Within r2SCAN with a full core hole, an O atom (of a hydroxyl; neighbours Ga at 1.97 Å (which has 5 O), Ga at 2.03 Å (5 O); H at 0.976 Å; 0.98 Å from the defect) at interstitial H (charge +1; as a hydroxyl; nearest metals Ga at 2.5 Å, Ga at 2.5 Å, Ga at 2.7 Å, Ga at 2.7 Å and Ga at 2.8 Å) in amorphous In-Ga-Zn oxide (In:Ga:Zn = 1:4:1) (1 eV broadening, energy scale calibrated to ZnO's measured peak) (remark: not checked against measurements; a learned potential made the glass) is found to have an O K-edge σ_abs at peak 1 of 2 of 1.66 Mb and a cross section at the 2nd of 2 maxima in the O K-edge NEXAFS of 0.78 Mb. Within r2SCAN with half a core hole, an O atom (neighbours Ga at 1.96 Å (which has 4 O), In at 2.19 Å (5 O), In at 2.21 Å (5 O), In at 2.25 Å (5 O); 2.71 Å from the defect) at an O vacancy (charge +2; the missing O was bonded to 2 In, 1 Ga and 1 Zn; nearest metals Ga at 2.1 Å, In at 2.2 Å, In at 2.7 Å, Zn at 2.9 Å and Ga at 3.1 Å) in amorphous InGaZnO4 of low density (4.75 g/cm³) (1 eV broadening, energy scale calibrated to ZnO's measured peak) (remark: not checked against measurements; a learned potential made the glass; includes a lasting rearrangement of the glass) is found to have an O K-edge σ_abs at peak 1 of 4 of 1.44 Mb, a cross section at the 2nd of 4 maxima in the O K-edge NEXAFS of 1.00 Mb, an O K-edge XAS peak height (absolute cross section, 3rd of 4 peaks) of 0.61 Mb and an absolute height of the 4th of 4 oxygen K-edge XAS peaks of 0.61 Mb.